amorphous 2:1:2 indium-gallium-zinc oxide, O atom (bonded to 1 In and 2 Zn at 1.86 to 2.10 Å), defect-free, quenched sample 6 by r2SCAN with semicore states (remark: such values missed their lab check; a learned potential made the glass) → oxygen-17 quadrupolar coupling C_Q 3.36 MHz
the reactant complex of the gas-phase ligand exchange WHF5 + BH3 → WH2F4 + BH2F, singlet by PW6B95-D3(BJ)//ωB97X-D3(BJ) (remark: not checked against measurements) → enthalpy relative to the separated reactants at 298 K -117.7 kJ mol⁻¹
zinc-blende ZnSe [F-43m], N on Se's site next to a vacancy of Zn, charge -2, C3v symmetry, local vibrational mode: the highest of 2, 2-fold degenerate by r²SCAN → change in harmonic vibrational frequency on ¹⁵N labelling of the ¹⁴N atom of the defect -17.2 cm^-1
the reaction Ir(MeCp)(chd)* + O* → Ir(cyclo[C(CH2)CHCHCHCH])(chd)* + OH* on Ir(111), chd: 1,3-cyclohexadiene by harmonic transition-state theory on r2SCAN+rVV10//rev-vdW-DF2 (remark: the same calculation in rev-vdW-DF2 missed its lab check on barriers; an adsorbate's ring lies on the surface, and has nearly left its metal) → log10 of the reverse rate coefficient in s⁻¹ per surface site at 300 °C, for unit coverages of the reacting species -19.1
In2O3 in the amorphous phase, O atom (bonded to 3 In; to 4 In without the defect; 3.65 Å from the defect) at an O vacancy (charge 0; the missing O was bonded to 4 In; nearest metals In at 2.0 Å, In at 2.1 Å, In at 2.3 Å, In at 2.8 Å and In at 3.4 Å) by LAK on r2SCAN geometries (remark: such values missed their lab check; a learned potential made the glass; the structure isn't a minimum in HSE06; it may ionize in a larger cell) → oxygen-17 quadrupolar coupling C_Q 4.90 MHz
the aqueous cleavage of the Si-Ge bond of SiH(OH)2-GeH3 (a cluster model of SiGe) by NH2O⁻, 3 further explicit waters, etchant at 1 mol/L, associative path by ωB97M-V/SMD//B3LYP-D4 (remark: this method missed its lab check; ωB97M-V's barriers for Ge and SiGe are far above those from measured etch rates) → gas-phase electronic energy term in the Gibbs free energy barrier ΔG‡ at 25 °C 20.4 kJ mol⁻¹, continuum solvation contribution to the Gibbs energy of activation at 25 °C 9.1 kJ mol⁻¹, zero-point component ΔE_ZPE of the Gibbs activation energy at 25 °C 2.9 kJ mol⁻¹, thermal enthalpy component of the free energy barrier at 25 °C -5.4 kJ mol⁻¹, -TΔS term in the Gibbs free energy barrier at 25 °C 14.6 kJ mol⁻¹
a shorted capacitor of tetragonal (P4mm) KNbO3 (001) between Ru-ended RuAl(001) electrodes, 16 cation planes thick, ending in NbO2 below and KO above, CsCl-type RuAl strained to fit the film, abrupt single-domain model, polarized away from the top interface, planes counted from the interface that the polarization points away from by r2SCAN+rVV10 (remark: not checked against measurements; the electrode is strained by up to 5.8%) → cation ⟨q_Bader⟩ in cation layer 7 0.83 e, cation ⟨q_Bader⟩ in cation layer 8 2.85 e, cation ⟨q_Bader⟩ in cation layer 9 0.83 e, cation ⟨q_Bader⟩ in cation layer 10 2.85 e, cation ⟨q_Bader⟩ in cation layer 11 0.83 e, cation ⟨q_Bader⟩ in cation layer 12 2.85 e
(001) face of monoclinic HfO2, reconstructed while bare and then modified by replacing O with 2 F at 0.9 per nm², recoil ejection of HfF from the surface, kick along the outward normal to the group HfF as a whole with ligands that it shared with its neighbours, which has 6 Hf-O and 1 F-Hf bonds to the surface and whose Hf lies 1.42 Å below the highest atom, 1.06 nm² cell at 0 K, one trajectory after a recoil of 23.85 eV, the departing fragment being the kicked atoms with any ligands that hung on them, less any that have broken away by r2SCAN molecular dynamics → elevation gain of the departing fragment at 315.27 fs 6.52 Å